r²SCAN + Boltzmann transport with a constant mean free path run on ZrAu4 in Pnma, r2SCAN structure, axes b < a < c (remark: this method missed its lab check) finished: ordinary Hall coefficient for B ∥ a and ωcτ ≪ 1 at 295 K (RH < 0 for electrons) = -4.23 ×10⁻¹⁰ m³/C, ordinary Hall effect (OHE) coefficient in a weak b-axis magnetic field at 295 K (negative for electrons) = -0.350 ×10⁻¹⁰ m³/C, low-field ordinary Hall coefficient RH at 295 K for B ∥ c = -1.19 ×10⁻¹⁰ m³/C, direction-averaged ordinary low-field Hall coefficient RH at 295 K (negative for electrons) = -1.92 ×10⁻¹⁰ m³/C
rev-vdW-DF2 run on benzotriazole adsorbed on TiN(111), with a full layer of NH in the places of the next N, coverage 1.08 per nm², intact (remark: not checked against measurements; an idealized termination) finished: adsorption energy (negative if bound) = -0.58 eV
transition-state theory on HSE06-D3(BJ)//r²SCAN+rVV10 run on monolayer MoS2, etch step ClF3(g) → ClF2 (near the surface, with no covalent bond to it) + F (on 1 S), where the ClF2 is held as an anion (ClF3 breaking its Cl-F bond), 1.40 nm² cell (remark: not checked against measurements) finished: log10 of the rate of passing over the activation barrier in s⁻¹ per available site, gas reactant at 1 Torr, 25 °C = -5.8, log10 of the rate of passing over the activation barrier in s⁻¹ per available site, gas reactant at 1 Torr, 250 °C = -2.4, log10 of the rate of passing over the activation barrier in s⁻¹ per available site, gas reactant at 1 Torr, 600 °C = -0.3, log10 k_ads→TS (s⁻¹) at 25 °C, adsorbed state as reactant = 0.3, log10 k_ads→TS (s⁻¹) at 250 °C, adsorbed state as reactant = 5.6, log10 k_ads→TS (s⁻¹) at 600 °C, adsorbed state as reactant = 8.4
scalar-relativistic r²SCAN run on isolated neutral Mg–W atom pair, putative electronic ground state finished: excitation energy from the lowest to the next electron configuration found at 0.9 Å = 0.50 eV, excitation energy from the lowest to the next electron configuration found at 1 Å = 0.42 eV, excitation energy from the lowest to the next electron configuration found at 1.1 Å = 0.01 eV, excitation energy from the lowest to the next electron configuration found at 1.2 Å = 0.44 eV, excitation energy from the lowest to the next electron configuration found at 1.3 Å = 0.82 eV, excitation energy from the lowest to the next electron configuration found at 1.4 Å = 0.84 eV
harmonic transition-state theory on rev-vdW-DF2 run on reaction Rh(acac)(CO)2* + O* → Rh(CH3C(O)CHC(CH2)O)(CO)2* + OH* on Rh(111) precovered with 5.1 O per nm², 1.57 nm² cell, acac: acetylacetonate (remark: this method missed its lab check on clean surfaces' barriers; may be too fast, as any rise to the separated fragments isn't counted) finished: log10 of the forward reaction rate per site in s⁻¹ at unit coverages and 200 °C = 2.9, log10 of the forward reaction rate per site in s⁻¹ at unit coverages and 300 °C = 4.5, log10 of the forward reaction rate per site in s⁻¹ at unit coverages and 400 °C = 5.7
ωB97M-V//PBE0-D3(BJ) run on gas-phase reaction CH3C(O)CHCO → CH3C(CH)O + CO (remark: not checked against measurements; a ground state's spin is unsure) finished: reaction enthalpy ΔrH at T = 298 K = 319.1 kJ/mol
RPBE on rescaled PBEsol geometries run on RuAl in Pm-3m, step along [011] on the Al-ended (100) surface, unreconstructed, one layer high, from the vicinal (6 -1 1) surface with terraces 12.6 Å wide, lowest-energy edge termination in PBEsol at midway chemical potentials, whose least coordinated atom is Al with 6 neighbours, stoichiometric (remark: such dipoles came out smaller than the few measured ones) finished: step dipole moment per repeat unit (positive when it reduces the work function) = -0.742 D
B3LYP-D4/C-PCM run on Si–O bond-breaking step in the wet etching of SiO₂ (modeled by the Si(OH)₃-OSi(OH)₃ cluster) by aqueous HF with HCl, associative mechanism, 3 additional explicit waters, preformed etchant complex at 1 mol/L (remark: this method missed its lab check) finished: Gibbs free energy rise ΔG (25 °C, between the two barrier-defining points of ωB97M-V) = 45.1 kJ/mol
rev-vdW-DF2//r²SCAN+rVV10 run on bare Ru(0001), reaction C6H6N* + H2 → aniline + H* at a full inhibitor layer of aniline (bound by aniline → C6H6N* + ½ H2; 1.9 per nm²), 1.57 nm² cell (remark: r2SCAN+rVV10 missed its lab check on layers' densities and losses) finished: activation energy Ea referenced to the adsorbed state = 0.33 eV, apparent barrier (transition state vs. separated reactants) = -0.07 eV, reaction energy from the separated reactants to the adsorbed products = -0.86 eV, overall reaction energy, separated reactants to separated products = 1.58 eV, E_des of the gaseous product = 2.44 eV
DFT-PBEsol run on wurtzite AlN containing 20.8 at.% boron relative to total cations, fully relaxed, single Al₃₈B₁₀N₄₈ SQS, single domain (remark: not checked against measurements) finished: elastic stiffness C11 = 420 GPa, elastic stiffness C12 = 147 GPa, elastic stiffness C13 = 121 GPa, elastic stiffness C33 = 390 GPa, elastic stiffness C44 = 126 GPa
rev-vdW-DF2 run on atomic Cl adsorbed on Si-terminated C54-TiSi2(111) precovered with 17.6 Ti per nm², supercell area of 1.36 nm² (remark: this method missed its lab check on clean surfaces; the program warned about an electronic state) finished: adsorption energy E_ads (negative = bound) = -5.08 eV, ΔΔE_ads vs. clean surface (positive = weaker binding) = -1.78 eV
ωB97M-V/SMD//B3LYP-D4 run on third saddle point along the reaction path for Ge–O bond rupture by HF in water-solvated Ge(OH)₃-OGe(OH)₃ (cluster model for GeO₂), 3 further explicit waters, etchant at 1 mol/L, associative path; at this point: Ge-O breaks finished: Wiberg bond index (WBI) for the Ge-O bond to the departing group = 0.11, IAO-derived charge of the germanium center = 1.82 e, IAO atomic charge on the departing O atom = -0.85 e
DFT-HSE06 run on w-aluminum nitride, aluminum–nitrogen divacancy (V_{Al}–V_{N}), charge -1, spin 1/2, about Cs symmetry, nucleus: Al with 3 N at 1.82 to 1.84 Å, 3.37 Å from the atom with the most spin (remark: the isotropic part lacks core polarization) finished: smallest-magnitude principal value of the ²⁷Al hyperfine tensor = 15.5 MHz, intermediate-magnitude principal value of the ²⁷Al hyperfine tensor = 15.7 MHz, largest-magnitude principal component of A(²⁷Al) = 46.3 MHz
ωB97M-V//ωB97X-D3(BJ) run on gaseous GeMe3F, name: fluorotrimethylgermane finished: carbon 2p content of the orbital vacated by vertical electron removal = 63 %, germanium 4p content of the orbital vacated by vertical electron removal = 13 %, fluorine 2p content of the orbital vacated by vertical electron removal = 10 %, hydrogen 1s content of the orbital vacated by vertical electron removal = 8 %, RMS radius of the vertically ionized orbital = 1.9 Å
B2GP-PLYP-D3(BJ)//ωB97X-D3(BJ) run on gas-phase dissociative ionization e⁻ + Zr(NMe2)4 → Zr(NMe2)3 + NMe2⁺ + 2 e⁻ (remark: not checked against measurements; a ground state's spin is unsure; the ion is taken intact, though it has a lower isomer) finished: thermodynamic energy threshold E_thr at 0 K = 12.68 eV
DFT-r2SCAN run on Pd segregant at the Ti-terminated Cu(111)/TiN(111) coincidence interface, one solute per 0.66 nm² of interface, lattice-matched at 4:3 surface cells with a 30° twist, mismatch strain of -2.4% and -2.4% taken up by TiN (remark: not checked against measurements; an idealized interface, with no sites tried inside the TiN; the conductor would break within itself first) finished: E_seg^FS, solute from a bulk substitutional site in Cu to the TiN fracture surface (negative = binding) = -0.29 eV
r²SCAN ΔSCF on r²SCAN+rVV10 geometries run on clean α-Al₂O₃(0001), Si atom (in C2H7Si; bonded to H and 2 C, and to O of the surface) of reacted SiHMe3 (split into C2H7Si (on Al and O) and CH3 (on Al)), adsorbed at an areal density of 0.73/nm² (remark: its lab check passed, but had no case like this; other products may be lower) finished: Si 2p3/2 BE (vs. E_vac of the adsorbate-free surface, one-point calibration to experiment) = 106.84 eV
HSE06 on r²SCAN+rVV10 geometries run on cubic rock salt Ga₀.₇₅Sc₀.₂₅N:O (O on 6.25% of anion sites) with compensating cation vacancies on 2.08% of cation sites, cell and ions relaxed to zero stress, single Ga₃₅Sc₁₂N₄₅O₃ SQS cell (remark: the same calculation in r2SCAN+rVV10 missed its lab check) finished: energy referenced to the wurtzite polymorph = 491.0 meV per formula unit
a mean-field microkinetic model on r²SCAN+rVV10//rev-vdW-DF2 (worse than guessing on published processes) run on thermal ALD cycle MoCl₅/purge/O₂/purge/H₂/purge for Mo growth on Mo(321), doses: 10 Pa for 2 s then 100 Pa for 10 s then 100 Pa for 10 s, with 5 s purges (remark: this model missed its lab check; every site acts as a step edge in the model; saturation is unsure, as dense layers rebuild the surface; no growth of Mo; that may be false, as this functional puts deposition too far uphill) finished: net Mo GPC at 400 °C = 0.00 atoms/nm²
ωB97M-V//ωB97X-D3(BJ) run on gas-phase dissociative electron attachment e⁻ + YCl2(OMe) → YCl(OMe)⁻ + Cl (remark: not checked against measurements) finished: thermodynamic energy threshold E_thr at 0 K = 4.24 eV
LAK on r²SCAN geometries run on amorphous phase of InGaZnO₄ (270 K/ps quench), O atom (bonded to 1 In, 2 Ga and 1 Zn; to 1 In, 1 Ga and 1 Zn without the defect; 3.31 Å from the defect) at interstitial H (charge +1; as a hydroxyl; nearest metals Ga at 2.5 Å, In at 2.7 Å, Zn at 3.0 Å, In at 3.2 Å and Ga at 3.6 Å) (remark: such values missed their lab check; a learned potential made the glass) finished: ¹⁷O NMR quadrupolar coupling parameter C_Q = -4.18 MHz
ωB97M-V//ωB97X-D3(BJ) run on gas-phase dissociative ionization e⁻ + SiBr(OMe) → SiBr⁺ + OCH3 + 2 e⁻ (remark: not checked against measurements) finished: thermodynamic energy threshold E_thr at 0 K = 11.88 eV
transition-state theory on rev-vdW-DF2//r²SCAN+rVV10 run on bare tungsten(110), reaction Hf(OtBu)4 → Hf(OtBu)3* + OtBu* (Hf(OtBu)4 = tetrakis(tert-butoxo)hafnium) at a full inhibitor layer of butanal (bound by butanal → C4H7O* + ½ H2; 4.0 per nm²), 10 Pa gas pressure, 1.48 nm² cell (remark: not checked against measurements; from a constrained structure, not a true saddle; the final products' energy is unknown; with estimated vibrations) finished: base-10 logarithm of the per-site net rate in s⁻¹ at 150 °C, assuming no competing reactions = -67.1, base-10 logarithm of the per-site net rate in s⁻¹ at 250 °C, assuming no competing reactions = -55.7, base-10 logarithm of the per-site net rate in s⁻¹ at 350 °C, assuming no competing reactions = -47.9
DFT-HSE06 run on oxygen vacancy near the a-Al₂O₃/a-InGa₃Zn₂O₈ interface, a-InGa₃Zn₂O₈ side, 6.5 Å from interface 2, local coordination 1 Ga + 2 In + 1 Zn (remark: one site in one model; a metastable level; the glass itself may hold the carrier; this method missed its lab check; includes rebonding) finished: vertical trap level ET − EV(a-InGa₃Zn₂O₈) for charge +1 → 0 = 3.06 eV, structural relaxation energy after vertical charging, q = +1 to q = 0 = 1.03 eV, vertical trap level ET − EV(a-InGa₃Zn₂O₈) for charge 0 → +1 = 0.84 eV, structural relaxation energy after vertical charging, q = 0 to q = +1 = 1.20 eV, ΔQ between the relaxed geometries of charge states +1 and 0 = 5.0 amu^½ Å